Computed values

When interstitial hydrogen close to the interface of nitridated SiO2 on the polar faces of 4H-SiC (1.5 Å into the amorphous SiO2 from interface 1, the Si face, (0001), of 4H-SiC against nitrided SiO2, bonded to 1 C at charge +2, bonded to 1 C at charge -1) is calculated with HISS (remark: one site in one model; includes a wider rearrangement of the stack; not converged with the cell's size; the same calculation in HSE06 missed its lab check), the +1/0 trap level above the valence band edge of 4H-SiC is 1.85 eV.